[HSE] Cs11Sb3O13 (P1): calculated energy band gap = 2.09 eV
[r²SCAN] Sc3SiC (Cmcm), He at an interstitial site (remark: in a cell of 20 atoms): binding energy Eb of one inserted He atom = -1.46 eV, ΔV_rel(He_i) = 2.5 Å³
[derived from HSE06, and from the study of a defect (r²SCAN, against HSE06's band edges, with one trapped carrier's self-interaction removed)] La5Y5Th5H4O20F6 (Cm), Ca on Y's site: impurity acceptor level depth, measured from the closest band edge = 1.02 eV
[HSE] Sr2Pt(OH)2S2 (C2/m): calculated smallest direct gap = 2.90 eV
[r²SCANh] Ga4AsP3 (P-43m): average volume per atom = 20.7 Å³/atom
[r²SCAN] Ca2CuO2Cl (R-3m): E_f = -2.44 eV atom⁻¹
[G0W0 with spin-orbit coupling] GeAs2O7 (P2_1): calculated energy band gap = 5.94 eV
[r²SCAN] HfTaC2 (I41/amd), (001) surface: surface energy γ = 1.76 J/m2
[HSE] Ba4AsTe2Br (I4/mmm): calculated smallest direct gap = 1.40 eV, calculated SOC-corrected band gap = 1.28 eV
[HSE] Cs8LiZn10AsS16 (P1): calculated energy band gap = 3.06 eV
[HSE] Ni6Sc2O9 (P-31m): calculated smallest direct gap = 5.14 eV, D_calc = 5.73 g/cm3, energy above the convex hull of competing phases = 50 meV per atom
[r²SCAN] Ni3PtN (Pm-3m), (100) surface (remark: on the NiPt side of (100), next to Ni and Pt): DFT-r2SCAN energy of side-by-side H2O dissociation products = -0.80 eV
[r²SCANh] Ti8SnSi15O48 (P1): magnetic moment per atom = 0.00 Bohr magnetons per atom
[r²SCAN] HgBeF4 (P2_1/c): average volume per atom = 11.6 Å³/atom
[a search for hops corrected in HSE06 (with a learned potential, which alone relaxed some or all structures)] Fe8TiO14 (R3), ion: Cu, by: interstitial, directions: 1 (remark: here with no correction for the supercell's size): HSE06 migration barrier of interstitial Cu along the lowest-energy path = 3.67 eV
[r²SCAN+rVV10] Cs2PdAu2 (Cmce), (041) surface: surface energy γ = 0.42 J/m2